Computed values

W(110) (clean surface), H2O adsorbed on a full inhibitor layer of CF3COOH (bound by CF3COOH → C2OF3* + O* + ½ H2; 3.4 per nm²), surface cell area 1.48 nm²
functional: r2SCAN+rVV10
shortest distance from the molecule's O to the surface's W: 2.32 Å
shortest distance from the molecule's H to the surface's O: 2.01 Å
net Bader charge of the adsorbed molecule: 0.06 e